ordered In0.4Ga0.6As (C2)
functional: SevenNet-l3i5 (machine-learned potential)
formation energy: -0.30 eV/atom

TiSi2C3 (P6_3mc)
functional: PBEsol
remark: doubtful: it includes the strain energy of another functional's geometry
formation energy: -0.12 eV/atom

SnWS4 (P-6m2)
functional: optB88-vdW
formation energy: -0.52 eV/atom

GaAuMn6C2 (P4/mmm)
functional: MACE-MPA-0 (machine-learned potential)
formation energy: -0.12 eV/atom